DFT results

PBEsol gives AlInGa6As8 in I-42m (remark: doubtful: it includes the strain energy of another functional's geometry) a ΔE_mix vs. P-4m2 InGa3As4 and P-4m2 AlGa3As4 of -0.472 meV atom⁻¹.